Task: estimate the PET-OMat-S (machine-learned potential) result for CaMgPt2Al(100) surface in I-4m2 (film thickness 12.3 Å).
Answer: surface formation energy 0.98 J m-2

Q: What does rSCAN give for BaPbCl4(101) surface in P4/mmm (film thickness 8.2 Å) (remark: doubtful: it includes the strain energy of another functional's geometry)?
A: The surface formation energy is 0.19 J m-2.

Q: What does GGA-PBEsol give for SrZn2InGa(100) surface in I4mm (film thickness 4.4 Å)?
A: The surface formation energy is 0.88 J m-2.

Q: What does EAM (force field) give for Pd2CuAl3(11-20) surface in P-3m1 (film thickness 8.5 Å)?
A: The surface formation energy is 1.08 J m-2.

Task: estimate the MACE-MPA-0 (machine-learned potential) result for MgNi2Ga(110) surface in P4/mmm (film thickness 6.2 Å).
Answer: surface formation energy 1.12 J m-2

Task: estimate the r²SCAN result for ZrCo4P2(001) surface in P4_2/mnm (film thickness 7.0 Å) (remark: doubtful).
Answer: surface formation energy 2.26 J m-2

Q: What does r²SCAN give for the (100) surface of NiSe in P42/mnm (9.6 Å film)?
A: The surface formation energy is 0.55 J m-2.

Q: What does r²SCAN give for CaSn2Bi2(001) surface in Cmcm (film thickness 6.9 Å) (remark: doubtful: it includes the strain energy of another functional's geometry)?
A: The surface formation energy is 0.50 J m-2.

Task: estimate the HSE06 result for CsHSe(11-20) surface in R3m (film thickness 16.8 Å) (remark: doubtful: it includes the strain energy of another functional's geometry).
Answer: surface formation energy 0.16 J m-2

Q: What does vdW-DF-cx give for V3Cr(010) surface in Immm (film thickness 4.1 Å) (remark: doubtful: it includes the strain energy of another functional's geometry)?
A: The surface formation energy is 3.18 J m-2.

Task: estimate the HSE06 result for UCuAs2(100) surface in P4/nmm (film thickness 7.8 Å) (remark: doubtful: it includes the strain energy of another functional's geometry).
Answer: surface formation energy 1.21 J m-2

Task: estimate the r2SCAN+rVV10 result for the (100) surface of Ti2Ru in I4/mmm (4.6 Å film).
Answer: surface formation energy 3.07 J m-2

Task: estimate the LDA result for BiMnSe3(010) surface in P2_1/m (film thickness 12.7 Å) (remark: doubtful: it includes the strain energy of another functional's geometry).
Answer: surface formation energy 0.45 J m-2

Q: What does HSE06 give for KAlTi2O6(110) surface in C2/c (film thickness 13.5 Å)?
A: The surface formation energy is 0.58 J m-2.

Task: estimate the HISS result for the (001) surface plane of Mg2C3 (magnesium sesquicarbide) in Pnnm (film thickness 3.7 Å) (remark: doubtful: it includes the strain energy of another functional's geometry).
Answer: surface formation energy 1.01 J m-2

Q: What does MACE-MPA-0 (machine-learned potential) give for Ba2PtPd(100) surface in P2_1/m (film thickness 17.1 Å)?
A: The surface formation energy is 0.48 J m-2.

Q: What does optB88-vdW give for WPtAu(110) surface in P4/nmm (film thickness 9.8 Å) (remark: doubtful: it includes the strain energy of another functional's geometry)?
A: The surface formation energy is 2.35 J m-2.

Task: estimate the MACE-MPA-0 (machine-learned potential) result for AgZn2BO4(100) surface in I-42m (film thickness 4.7 Å).
Answer: surface formation energy 1.11 J m-2

Task: estimate the MS-B86bl result for Al2BAs3(010) surface in Imm2 (film thickness 11.4 Å) (remark: doubtful: it includes the strain energy of another functional's geometry).
Answer: surface formation energy 0.96 J m-2

Task: estimate the PET-OMat-S (machine-learned potential) result for NiCu3(11-20) surface in P-6m2 (film thickness 5.0 Å).
Answer: surface formation energy 1.87 J m-2

Task: estimate the r2SCAN+D3(BJ)-ATM+SOC result for SrMgPt2Si2(11-20) surface in P-3m1 (film thickness 8.5 Å) (remark: doubtful: it includes the strain energy of another functional's geometry).
Answer: surface formation energy 1.27 J m-2

Q: What does SevenNet-0 (machine-learned potential) give for the (001) surface of BaAs3 in P21/c (8.5 Å film)?
A: The surface formation energy is 0.33 J m-2.

Task: estimate the r2SCAN+SOC result for ZrPtIn(110) surface in F-43m (film thickness 6.7 Å) (remark: doubtful: it includes the strain energy of another functional's geometry).
Answer: surface formation energy 1.60 J m-2

Q: What does GGA-PBEsol give for the (100) surface of Sr4CaS5 in I4/mmm (6.3 Å film)?
A: The surface formation energy is 0.96 J m-2.